compound	space group	theory	result
monoclinic RhSnS$_{4}$	C2/m, #12	r2SCAN+rVV10	states at the Fermi level 0.66 per eV per atom
tetragonal YbMo$_{2}$Al$_{4}$	I4/mmm, #139	r2SCAN	states at the Fermi level 0.99 per eV per atom
orthorhombic Au$_{5}$Zn$_{6}$Ga	Cmmm, #65	r2SCAN	volume 15.7 Å³ per atom
orthorhombic BaV$_{2}$O$_{6}$	C222, #21	r2SCAN	mean electron mass 3.90 electron masses
monoclinic Te$_{3}$Se	C2/m, #12	r2SCAN+rVV10	nearest neighbours (Te–Se) 2.92 Å; nearest neighbours (Te–Te) 3.08 Å
trigonal Ti$_{3}$TaC$_{2}$As$_{2}$	P3m1, #156	r2SCAN	shear modulus 108 GPa; Young's modulus 274 GPa; Poisson ratio 0.26; density 7.67 g/cm³; hydrostatic bulk modulus 191 GPa; universal anisotropy index 0.79
orthorhombic Sc$_{2}$ZrGa$_{4}$	Immm, #71	r2SCAN	states at the Fermi level per eV per atom of its element (Sc 3d) 0.92; states at the Fermi level per eV per atom of its element (Zr 4d) 0.76; states at the Fermi level per eV per atom of its element (Ga 4s) 0.013; states at the Fermi level per eV per atom of its element (Ga 4p) 0.20
trigonal Co$_{25}$Si$_{9}$	P-3, #147	r2SCAN	states at the Fermi level 0.78 per eV per atom
Cs2BaZnF6	Fm-3m	r2SCAN	nearest neighbours (Zn–F) 2.05 Å; nearest neighbours (Ba–F) 2.54 Å; nearest neighbours (Cs–F) 3.25 Å
trigonal Ba$_{3}$La$_{2}$Ti$_{2}$Nb$_{2}$O$_{15}$	P-3m1, #164	HSE06	calculated least direct gap 4.04 eV; calculated band gap with spin-orbit coupling 4.02 eV
orthorhombic CaCdSiO$_{4}$	Pnma, #62	r2SCAN	energy of formation -2.72 eV per atom
hexagonal Tb$_{3}$Ni$_{13}$B$_{2}$	P6/mmm, #191	r2SCAN	shear modulus 82.7 GPa; Young's modulus 214 GPa; Poisson ratio 0.29; density 9.30 g/cm³; hydrostatic bulk modulus 170 GPa; universal anisotropy index 0.05